Relaxed structures from a DFT study of interstitial O near the interface of Hf0.5Zr0.5O2/SiO2 on Si(001)

They can include metastable forms and reference structures, such as a clean host or a free molecule. Learned potentials proposed many of the starting structures, and made any amorphous part.

A periodic cell (H8Hf34O261Si244Zr32, charge -2), relaxed in HSE06:
579
Lattice="10.8885 10.8885 0 -10.8885 10.8885 0 1.0861 -0.355 38.0228" pbc="T T T"
O -2.557 8.109 0.247
O -8.027 13.607 0.193
O 2.865 13.614 0.187
Si -1.42 9.267 0.272
Si -6.856 14.737 0.305
Si 4.034 14.747 0.302
O -2.558 18.996 0.256
Si -1.422 20.156 0.287
Si 1.597 1.723 0.44
Si 2.01 7.048 0.372
Si -6.766 9.391 0.449
Si 4.119 9.383 0.438
Si 1.604 12.614 0.424
Si 2.015 17.945 0.389
Si -3.679 6.97 0.518
Si -3.678 17.855 0.521
Si -1.703 3.57 0.635
Si -3.381 12.679 0.585
Si 7.511 12.682 0.586
Si -1.703 14.454 0.629
Si 0.254 8.146 1.55
Si -8.05 10.94 1.638
Si 2.839 10.939 1.627
Si 0.254 19.036 1.56
Si 3.026 5.459 1.727
Si -2.4 10.902 1.725
Si 8.485 10.904 1.732
Si -5.209 13.668 1.673
Si 5.679 13.671 1.67
Si 3.03 16.349 1.735
Si -2.57 5.38 1.818
Si -5.243 8.19 1.769
Si 5.643 8.189 1.765
Si -2.566 16.265 1.817
Si 0.106 2.757 1.876
Si 0.111 13.642 1.865
Si -1.087 6.789 3.002
Si -9.348 9.527 3.01
Si 1.54 9.527 3.002
Si -6.606 12.263 2.989
Si 4.283 12.261 2.984
Si -1.088 17.675 3.005
Si 1.568 4.153 3.078
Si -6.538 6.794 3.14
Si 4.347 6.793 3.134
Si -3.841 9.567 3.061
Si 7.043 9.566 3.061
Si 1.569 15.039 3.078
Si -1.098 1.285 3.207
Si -3.954 4.1 3.171
Si -1.095 12.173 3.199
Si -3.953 14.988 3.169
Si -2.531 2.7 4.448
Si 0.223 5.483 4.447
Si -7.967 8.184 4.395
Si -2.469 8.156 4.376
Si 2.921 8.183 4.391
Si -5.248 10.91 4.392
Si 5.639 10.91 4.392
Si -7.95 13.622 4.383
Si -2.529 13.587 4.442
Si 2.939 13.619 4.383
Si 0.223 16.369 4.448
Si -2.471 19.044 4.375
Si -5.236 5.459 4.546
Si -10.621 10.827 4.502
Si 0.268 10.826 4.497
Si -5.237 16.348 4.539
Si -1.143 4.082 5.777
Si 4.264 4.072 5.803
Si -3.817 6.825 5.807
Si 1.581 6.835 5.783
Si -6.59 9.534 5.764
Si -1.136 9.486 5.798
Si 4.297 9.532 5.764
Si -3.893 12.242 5.783
Si 1.618 12.248 5.789
Si 6.993 12.24 5.787
Si -9.27 12.25 5.788
Si -1.145 14.969 5.775
Si 4.264 14.958 5.809
Si -3.82 17.713 5.803
Si 1.58 17.723 5.784
Si -1.138 20.374 5.798
Si 0.228 2.716 7.132
Si 2.926 5.462 7.135
Si -5.214 8.181 7.137
Si 5.675 8.178 7.137
Si -2.512 10.874 7.112
Si 8.378 10.872 7.115
Si -5.239 13.608 7.136
Si 0.225 13.604 7.13
Si 5.65 13.605 7.145
Si 2.922 16.35 7.137
Si -2.482 5.437 7.166
Si 0.221 8.146 7.166
Si -7.925 10.896 7.16
Si 2.964 10.893 7.161
Si -2.486 16.325 7.162
Si 0.219 19.035 7.167
Si -1.155 1.347 8.473
Si -3.872 4.068 8.498
Si 1.583 4.099 8.484
Si -6.578 6.797 8.488
Si -1.126 6.792 8.535
Si 4.312 6.795 8.491
Si -9.302 9.517 8.496
Si -3.845 9.534 8.498
Si 1.587 9.514 8.498
Si 7.047 9.527 8.498
Si -1.159 12.237 8.472
Si 4.328 12.25 8.524
Si -6.558 12.255 8.518
Si -3.879 14.957 8.493
Si 1.572 14.991 8.485
Si -1.132 17.68 8.532
Si 2.975 2.77 9.833
Si 0.182 10.853 9.821
Si 11.074 10.853 9.828
Si -2.534 13.58 9.847
Si 2.965 13.659 9.828
Si -5.224 5.432 9.857
Si 0.235 5.425 9.876
Si 5.665 5.431 9.863
Si -7.921 8.168 9.853
Si -2.507 8.162 9.871
Si 2.971 8.165 9.857
Si 8.383 8.156 9.879
Si -5.18 10.9 9.862
Si 5.715 10.89 9.861
Si 8.369 13.581 9.853
Si 0.22 16.315 9.879
Si 1.587 1.362 11.064
Si 1.574 12.253 11.059
Si -1.17 4.067 11.186
Si -3.879 6.799 11.212
Si 1.608 6.798 11.212
Si 7.008 6.793 11.224
Si -6.513 9.519 11.189
Si 4.383 9.511 11.193
Si -1.2 14.959 11.182
Si 1.598 17.694 11.205
Si 4.338 4.086 11.272
Si -1.169 9.522 11.255
Si 9.724 9.517 11.26
Si -3.85 12.229 11.284
Si 7.047 12.224 11.276
Si 4.331 14.976 11.259
Si 0.209 2.638 12.425
Si -7.9 10.954 12.395
Si 2.996 10.965 12.374
Si 0.169 13.523 12.407
Si -2.513 5.448 12.555
Si 2.989 5.497 12.605
Si -5.186 8.166 12.62
Si 0.236 8.152 12.559
Si 5.707 8.156 12.638
Si 5.695 13.596 12.637
Si -2.536 16.323 12.583
Si 2.975 16.386 12.587
Si 0.237 19.039 12.575
Si -2.55 10.826 12.689
Si 8.351 10.829 12.689
Si -5.192 13.598 12.665
Si 1.563 4.024 13.711
Si -9.194 9.579 13.733
Si 1.699 9.584 13.693
Si 1.526 14.912 13.667
Si -1.135 6.805 13.925
Si -6.593 12.178 13.926
Si -1.099 12.193 13.907
Si 4.293 12.19 13.915
Si 9.824 12.182 13.902
Si -1.138 17.679 13.929
Si -6.617 6.9 14.019
Si -3.852 14.976 14.046
Si 7.055 14.977 13.979
Si 4.284 6.887 14.054
Si -3.864 9.452 14.151
Si 7.03 9.461 14.151
Si 2.61 13.391 15.027
Si 2.648 2.499 15.079
Si 0.07 5.167 15.056
Si 0.573 11.041 15.099
Si 0.062 16.036 15.062
Si 0.59 0.156 15.157
Si -2.126 2.934 15.156
Si -5.001 5.725 15.24
Si -7.584 8.747 15.208
Si 3.301 8.755 15.176
Si -5.771 10.377 15.225
Si 5.114 10.387 15.213
Si -2.144 13.811 15.223
Si 5.882 5.731 15.341
Si -2.628 7.815 15.478
Si 8.27 7.824 15.471
O 1.58 1.376 15.587
O -1.029 4.067 15.622
O 1.571 12.247 15.555
O -3.811 6.729 15.719
O -1.025 14.936 15.657
O 7.082 6.752 15.751
H 0.86 16.653 16.141
H 0.842 5.788 16.151
O 2.989 14.263 16.332
O 3.084 3.293 16.421
O 0.294 10.18 16.462
O 8.243 13.025 16.475
O 0.35 21.108 16.549
O 2.499 8.624 16.623
H -5.493 10.806 16.623
H 5.381 10.81 16.616
O -2.665 13.038 16.56
O 5.142 16.172 16.602
O 2.516 19.514 16.663
O 5.196 5.353 16.762
O -1.945 18.955 16.95
O -1.986 8.049 16.971
Si 1.275 9.323 17.453
Si 1.324 20.228 17.532
O 6.552 14.373 17.831
Si 2.612 14.283 17.906
O -4.368 14.363 17.944
Si 2.623 3.364 17.976
O -0.839 5.893 18.008
Si 7.939 13.558 17.98
Si 5.406 15.49 18.036
O -0.822 16.782 17.99
O 1.12 4.003 18.075
O 0.363 8.199 18.147
Si -2.971 13.549 18.076
O 1.113 14.912 18.108
Si -1.083 7.481 18.218
Si -5.509 15.481 18.175
Si -1.065 18.369 18.202
O 0.371 19.113 18.203
O -1.589 3.437 18.437
O 2.619 12.769 18.426
O -1.614 14.344 18.515
O 3.937 14.993 18.538
O 3.879 4.164 18.645
O 1.916 10.265 18.581
O -8.231 12.772 18.586
Si -0.347 4.48 18.655
O -8.877 10.243 18.672
Si -0.351 15.384 18.688
O 7.563 12.344 18.938
O -4.789 5.62 19.08
O -3.352 12.34 19.051
O 6.014 5.511 19.343
Si 2.02 11.65 19.405
Si -8.812 11.616 19.542
O -1.835 18.597 19.628
O -1.772 7.776 19.664
O 0.533 12.166 19.838
O 0.561 1.175 19.908
O 6.686 10.081 19.953
O -4.23 10.061 20.149
O -0.14 4.697 20.225
Si 7.558 11.425 20.259
O -0.162 15.642 20.258
Si -3.34 11.395 20.372
O 9.133 11.072 20.502
O 2.945 16.569 20.524
Si -4.412 5.25 20.627
O -1.738 11.135 20.585
O 2.936 11.458 20.698
O -7.951 11.466 20.886
Si -4.439 16.063 20.877
O -3.015 4.518 20.955
Si -0.48 0.948 21.103
O -6.764 8.06 21.105
Si -0.454 11.948 21.086
O 5.277 15.146 21.083
O -3 15.413 21.162
Si -1.594 18.862 21.224
Si -1.66 8.015 21.28
Hf 6.088 8.774 21.292
O -4.383 6.676 21.378
O 6.451 6.66 21.538
Hf -4.977 8.783 21.496
O -5.562 15.063 21.509
Si 3.742 15.46 21.462
O -0.314 19.715 21.49
O 7.078 12.154 21.603
Si 3.105 17.81 21.603
O 3.303 5.79 21.702
O -0.498 8.985 21.696
O -3.818 12.094 21.739
O 2.975 14.106 21.747
Zr -1.188 4.433 21.826
O 4.219 8.259 21.81
O -0.819 2.358 21.901
O -0.82 13.327 21.922
Zr -1.1 15.399 21.923
O 7.978 8.584 22.018
O -1.535 6.579 22.091
O 1.647 7.789 22.128
O -2.992 8.576 22.064
O -1.501 17.486 22.132
O 2.898 3.17 22.2
Si 3.924 4.396 22.248
O 1.791 18.451 22.191
O 0.343 11.266 22.329
Si 3.099 7.244 22.366
O 11.037 11.071 22.387
Hf 3.026 12.19 22.526
O 5.684 10.142 22.631
O -5.699 10.334 22.706
O 3.831 16.676 22.658
Hf -7.673 11.885 22.8
O 0.396 4.805 23.127
Zr 0.816 9.315 23.12
Zr 0.861 19.976 23.09
O 2.723 10.132 23.22
Zr -3.358 6.687 23.316
O -8.231 9.941 23.349
O 0.407 15.728 23.336
O 4.801 12.652 23.41
Zr -3.279 17.586 23.405
Hf 6.606 11.777 23.51
O -5.082 7.804 23.649
Hf -4.339 11.741 23.615
O -5.998 12.866 23.642
O 1.631 1.802 23.722
O 1.612 12.995 23.675
O -4.481 5.04 23.796
O 3.85 4.643 23.897
O -2.049 4.898 23.92
O -4.409 15.962 23.889
Hf -0.421 1.514 23.967
O 3.393 7.294 24.038
Hf -0.4 12.531 23.996
O 8.435 12.863 24.035
O -2.025 15.835 24.039
O 5.911 7.663 24.094
O -2.451 12.915 24.07
Hf 1.842 3.836 24.16
Zr 4.444 9.335 24.15
Zr -6.479 9.246 24.431
O 3.762 14.935 24.397
O 3.452 18.323 24.544
Zr -0.453 6.113 24.649
Hf 1.776 14.837 24.578
O -2.159 7.518 24.729
O 0.624 7.927 24.657
O 0.639 18.755 24.716
O -0.161 10.743 24.793
O 10.627 10.656 24.836
Hf 4.779 16.681 24.78
Zr -0.484 17.023 24.876
O -2.151 18.424 24.875
Hf 5.036 6.001 25.026
O -4.613 10.161 24.981
O 6.174 10.271 24.998
Zr 7.499 14.561 25.035
Zr -3.377 14.544 25.081
O 0.126 3.081 25.246
O -7.183 11.255 25.215
O 3.642 11.315 25.228
O 1.381 5.551 25.399
O 6.444 12.73 25.402
Zr 4.416 13.257 25.532
O 0.063 13.914 25.453
O -4.326 12.603 25.584
O 1.31 16.477 25.739
Zr -6.381 13.168 25.765
O 2.679 3.084 25.924
Hf 2.141 7.375 26.047
O -5.312 14.969 25.991
O 5.638 15.005 26.014
O 3.692 8.84 26.05
O -4.237 6.43 26.203
O 2.563 13.803 26.249
Hf 2.242 18.31 26.182
O 6.677 6.345 26.39
O -7.081 8.943 26.449
O -1.071 6.09 26.546
O -2.26 9.82 26.49
O 3.744 6.107 26.559
O 8.573 9.83 26.641
O 3.784 16.865 26.613
Hf -2.604 7.638 26.724
O -1.188 16.934 26.721
Hf -0.34 10.437 26.845
Zr -4.008 10.691 26.833
O -2.895 3.847 26.926
Hf 8.264 7.674 26.879
O 1.292 9.141 26.946
Hf 10.498 10.514 26.853
Zr 6.722 10.702 26.871
O 1.412 0.866 26.953
Zr 3.055 10.564 26.985
O -2.945 14.676 26.993
O 1.246 20.083 26.992
O -0.973 1.558 27.129
Zr -7.876 10.62 27.139
O 1.406 11.633 27.063
Hf 0.885 2.794 27.162
O -1.007 12.328 27.24
O 4.76 11.856 27.416
Hf 0.881 13.567 27.414
O -6.246 11.977 27.46
O 6.5 8.839 27.648
O -4.279 8.872 27.657
Zr -4.462 5.075 27.77
Zr -4.429 15.883 27.944
O -0.91 8.016 28.008
O 1.811 6.861 28.079
O -0.959 18.841 28.147
O -0.507 4.017 28.23
O 7.259 12.145 28.187
O -3.676 12.076 28.282
O -0.59 14.848 28.345
O 2.026 17.92 28.261
Hf -2.048 2.616 28.439
O 2.226 3.781 28.381
Zr 3.312 5.504 28.542
O -2.862 6.253 28.452
Hf -2.079 13.432 28.484
O -6.021 14.654 28.538
O 4.857 14.685 28.493
O 2.118 14.777 28.555
Zr 3.365 16.41 28.61
Hf -0.928 5.973 28.687
O -2.942 17.132 28.656
O -5.668 6.497 28.907
O 5.145 6.453 28.918
Hf -1.013 16.792 28.869
O 2.757 9.707 29.002
O -0.291 10.351 28.963
O 10.555 10.385 28.955
Zr 0.822 8.567 29.053
O -8.253 9.863 29.088
Zr 0.774 19.456 29.094
Zr 5.555 12.924 29.155
Zr -5.336 12.867 29.262
Hf -5.118 8.393 29.446
O 7.239 14.435 29.44
O 0.853 1.93 29.485
Hf 5.771 8.348 29.485
O 0.904 12.779 29.498
O -3.651 14.403 29.511
O 5.402 10.441 29.67
O -5.539 10.507 29.655
O 3.739 12.433 29.96
O -7.178 12.458 30.019
O 0.1 7.005 30.17
O 0.133 17.839 30.23
Hf 2.304 3.007 30.28
O 9.179 12.811 30.325
O 2.832 5.143 30.44
O -1.676 12.797 30.377
Hf 2.362 13.881 30.359
O -3.535 8.234 30.483
O 7.369 8.233 30.505
Hf 3.646 10.397 30.588
O 3.021 15.984 30.551
Hf -7.27 10.43 30.653
Zr -0.032 11.389 30.68
Zr 10.818 11.426 30.658
O -1.392 4.66 30.851
O -1.403 15.592 30.89
O -6.458 8.542 31.008
O 4.43 8.5 31.015
O 0.854 9.396 30.996
O 0.767 20.279 31.016
O 5.777 13.498 31.307
O -5.073 13.425 31.361
Zr 7.847 14.191 31.431
Zr -3.011 14.164 31.502
O 1.925 0.868 31.713
O 1.966 11.785 31.698
O 1.023 14.641 31.738
O 1.027 3.719 31.756
Si -3.212 8.458 32.04
Si -0.352 4.515 32.056
Si 7.682 8.464 32.064
Si -0.344 15.429 32.082
O 3.473 3.433 32.157
O -3.821 5.001 32.196
Hf 0.228 7.891 32.211
O -3.834 15.864 32.215
Hf 0.225 18.777 32.248
O 2.369 7.25 32.345
O -1.753 7.913 32.326
O 3.427 14.246 32.271
O -3.46 10.011 32.401
O 7.426 10.015 32.413
O -1.036 11.033 32.399
O 9.829 11.091 32.392
O 2.373 18.14 32.357
O -1.755 18.791 32.36
Zr 2.464 5.222 32.538
Si -6.103 13.528 32.613
Si 4.815 13.519 32.615
Zr 2.485 16.108 32.565
O 0.303 5.848 32.686
O 7.736 12.671 32.714
O -7.691 9.874 32.822
O 3.214 9.873 32.787
O -3.104 12.644 32.765
O 0.307 16.734 32.756
O 6.489 7.649 32.902
O -4.4 7.653 32.891
Hf -6.844 7.988 33.038
Hf 4.038 7.987 33.039
Si -2.51 11.177 33.027
Si 8.352 11.219 33.008
O 4.294 12.017 32.988
O -6.676 12.051 32.999
O 4.726 5.998 33.078
Si -8.182 11.392 33.099
Si 2.769 11.399 33.073
O 4.729 16.887 33.087
O -1.1 3.618 33.214
Si -4.517 6 33.213
Si 6.368 5.997 33.221
O -1.107 14.497 33.206
O 0.291 8.72 34.029
O -5.496 14.227 33.96
O 5.428 14.228 33.957
O 0.293 19.629 34.052
O 1.899 0.809 34.43
O 1.95 11.705 34.401
O 2.4 5.258 34.506
O 2.433 16.147 34.536
O -3.706 5.884 34.63
O 7.185 5.88 34.634
O 8.217 11.019 34.635
O -2.659 10.976 34.652
Si -0.899 14.341 34.849
Si -0.902 3.47 34.851
O 3.394 7.671 34.92
O 3.413 18.568 34.925
O 0.615 2.909 35.234
O 0.624 13.785 35.211
O -1.26 4.936 35.424
O -1.635 7.488 35.375
O -2.081 13.401 35.389
O 8.795 13.431 35.397
O -1.264 15.805 35.422
O -1.62 18.363 35.387
O 3.471 2.552 35.47
Si 2.433 6.505 35.528
Si -0.139 8.159 35.46
Si 1.965 12.858 35.541
O 3.486 13.458 35.462
Si -5.795 13.702 35.479
Si 5.106 13.722 35.478
Si 2.455 17.403 35.542
Si -0.13 19.049 35.477
Si 1.943 1.968 35.564
Si -2.409 6.085 35.587
O -4.694 12.493 35.634
Si -2.403 16.964 35.591
Si -3.086 12.154 35.663
Si 7.803 12.176 35.669
O 6.195 12.508 35.661
O 0.932 7.021 35.866
O 0.951 17.918 35.873
O -0.095 9.245 36.708
O -5.464 14.702 36.732
O 5.426 14.724 36.733
O -0.094 20.133 36.725
O 1.871 1.261 37.026
O 2.877 5.921 36.988
O 1.887 12.15 37.004
O 2.889 16.82 37.005
O -3.03 6.019 37.091
O -3.025 16.899 37.094
O -2.753 11.688 37.17
O 8.152 11.691 37.166
H -0.128 3.651 37.338
H -5.031 9.607 37.263
H 5.856 9.598 37.253
H -0.13 14.532 37.33
O -6.767 7.908 38.012
O 4.121 7.897 37.998
